{"formula": "monoclinic Sn3GaPd", "sg": "C2/m, No. 12", "xc": "r²SCAN", "nearest-neighbour bond length d(Pd–Ga) [Å]": 2.53, "nearest-neighbour bond length d(Pd–Sn) [Å]": 2.76}
{"formula": "monoclinic Bi2Y4PTe", "sg": "P2/m, No. 10", "xc": "r²SCAN+rVV10", "nearest-neighbour bond length d(Y–P) [Å]": 2.89, "nearest-neighbour bond length d(Y–Bi) [Å]": 3.04, "nearest-neighbour bond length d(Y–Te) [Å]": 3.07}
{"formula": "tetragonal Ni5MgSb", "sg": "P4/mmm, No. 123", "xc": "r²SCAN", "nearest-neighbour bond length d(Ni–Sb) [Å]": 2.53, "nearest-neighbour bond length d(Mg–Ni) [Å]": 2.54, "closest Ni–Ni contact distance [Å]": 2.54}
{"formula": "monoclinic Co2La2Si", "sg": "C2/c, No. 15", "xc": "r²SCAN", "nearest-neighbour bond length d(Co–Si) [Å]": 2.34, "nearest-neighbour bond length d(La–Co) [Å]": 2.68}
{"formula": "monoclinic PdCaSr", "sg": "P21/c, No. 14", "xc": "r²SCAN", "closest Pd–Pd contact distance [Å]": 2.85, "nearest-neighbour bond length d(Ca–Pd) [Å]": 2.92, "nearest-neighbour bond length d(Sr–Pd) [Å]": 3.12}
{"formula": "tetragonal Zn2AgSr4", "sg": "I4/mmm, No. 139", "xc": "r²SCAN", "nearest-neighbour bond length d(Sr–Ag) [Å]": 3.38, "nearest-neighbour bond length d(Sr–Zn) [Å]": 3.38}
{"formula": "Tm2Mn3Si5", "sg": "P4/mnc", "xc": "r²SCAN", "nearest-neighbour bond length d(Mn–Si) [Å]": 2.37, "nearest-neighbour bond length d(Tm–Si) [Å]": 2.75}
{"formula": "Cd5GeBr12", "sg": "C2/m", "xc": "r²SCAN+rVV10", "nearest-neighbour bond length d(Cd–Br) [Å]": 2.78, "nearest-neighbour bond length d(Ge–Br) [Å]": 2.81}
{"formula": "Y6Ga2O", "sg": "P21/c", "xc": "r²SCAN", "nearest-neighbour bond length d(Y–O) [Å]": 2.46, "nearest-neighbour bond length d(Y–Ga) [Å]": 2.91}
{"formula": "orthorhombic Hf2BaF11", "sg": "Ibam, No. 72", "xc": "r²SCAN", "nearest-neighbour bond length d(Hf–F) [Å]": 2.00, "nearest-neighbour bond length d(Ba–F) [Å]": 2.66}
{"formula": "BaAu4Ge3", "sg": "P4/mmm", "xc": "r²SCAN", "nearest-neighbour bond length d(Au–Ge) [Å]": 2.63, "nearest-neighbour bond length d(Ba–Au) [Å]": 3.48}
{"formula": "orthorhombic ZnAu6Pd5", "sg": "Immm, No. 71", "xc": "r²SCAN", "nearest-neighbour bond length d(Pd–Au) [Å]": 2.77, "nearest-neighbour bond length d(Pd–Zn) [Å]": 2.78}